Compound  System  Method  Remark  Result
a Si dangling bond (backed by three C) near the interface of nitrided SiO2 on the polar faces of 4H-SiC  0.7 Å into the 4H-SiC from interface 1, the Si face, (0001), of 4H-SiC against nitrided SiO2, total charge 0, reaction: Si-H + H′2 → Si-H′ + HH′  r2SCAN+rVV10  one path at one site in one model; the same calculation in HSE06 missed its lab check  energy of the initial state relative to the neutral passivated site alone and H2 in the gas 0.18 eV; energy of the transition state relative to the neutral passivated site alone and H2 in the gas 2.61 eV; energy of the final state relative to the neutral passivated site alone and H2 in the gas 0.18 eV
near-interface Si dangling bond with two O and one Si back-bonds at SiO2 on Si(001) (model 2)  0.9 Å into the amorphous SiO2 from interface 1, total charge 0, reaction: Si-H + H′2 → Si-H′ + HH′  HSE06 hybrid DFT  one path at one site in one model; this method missed its lab check  energy of the initial state relative to the neutral passivated site alone and H2 in the gas 0.12 eV; energy of the transition state relative to the neutral passivated site alone and H2 in the gas 2.41 eV; energy of the final state relative to the neutral passivated site alone and H2 in the gas 0.01 eV
N dangling bond (backed by two Si) near the interface of Si3N4 on the polar faces of GaN  2.7 Å into the amorphous Si3N4 from interface 1, the Ga face, (0001), of GaN against Si3N4, total charge 0, reaction: N-H + H′2 → N-H′ + HH′  RPBE  one path at one site in one model; the bonds that change differ from those named; not checked against measurements  energy of the initial state relative to the neutral passivated site alone and H2 in the gas 2.28 eV; energy of the final state relative to the neutral passivated site alone and H2 in the gas 1.17 eV